Calculated properties

Crystal & Symmetry & System & Functional & Remark & Result \\
\hline
BaYAgSe3 & Cmcm & iron atom occupying an yttrium lattice site (FeY) & r2SCAN+rVV10 with HSE06 band edges & - & transition level above valence band (0/-1) 0.76 eV; transition level below conduction band (0/-1) 1.31 eV \\
ZrP2S6 & P42/m & N on S's site, site 8k at 0.21 0.31 0.18 & r2SCAN with HSE06 band edges & further charges may be stable & transition level above valence band (+1/-1) 0.71 eV; transition level below conduction band (+1/-1) 1.80 eV \\
Sr6Y2Ga4O15 & C2 & yttrium-on-gallium antisite defect (YGa), site 4c at 0.01 0.51 0.23 & r2SCAN with HSE06 band edges & - & transition level above valence band (+1/0) 1.42 eV; transition level below conduction band (+1/0) 3.82 eV; transition level above valence band (0/-2) 4.65 eV; transition level below conduction band (0/-2) 0.58 eV \\
ordered Hf0.5Zr0.5O2 & Pc & strontium–titanium defect pair (SrHf–TiHf), an ordered alloy & PBE0 & - & transition level above valence band (-2/-3) 4.62 eV; transition level above valence band (-3/-4) 5.73 eV \\